DFT results

Compound; System; Theory; Remark; Result
a-SiO2 slab with 4.1 surface OH per nm²; MoO2Br2 adsorbed, 1.45 nm² cell; transition-state theory on rev-vdW-DF2//r²SCAN+rVV10; "not checked against measurements; one patch of a glass that a learned potential made; the slab has a lower form"; "kB T² d ln k_des/dT for molecular desorption at 250 °C 0.72 eV; log10 of the molecular desorption rate constant in s⁻¹ at 150 °C 9.3; log10 of the molecular desorption rate constant in s⁻¹ at 250 °C 10.9; log10 of the molecular desorption rate constant in s⁻¹ at 350 °C 12.0; log10 of the molecular desorption rate constant in s⁻¹ at 450 °C 12.8"
a-Si3N4 slab terminated by NH2 (4.3 nm⁻²) and NH (4.3 nm⁻²); "(cyclopentadienyl)trimethoxohafnium adsorbed on a full inhibitor layer of acetic acid (bound by AcOH + NH2* → C2H3O2* + NH3; 4.3 per nm²), less one molecule per cell,, 1.16 nm² cell"; transition-state theory on ωB97M-V//r²SCAN+rVV10; "not checked against measurements; one patch of a glass that a learned potential made; the slab has a lower form; with estimated vibrations"; "kB T² d ln k_des/dT for molecular desorption at 250 °C 1.02 eV; log10 of the molecular desorption rate constant in s⁻¹ at 150 °C 6.1; log10 of the molecular desorption rate constant in s⁻¹ at 250 °C 8.5; log10 of the molecular desorption rate constant in s⁻¹ at 350 °C 10.0"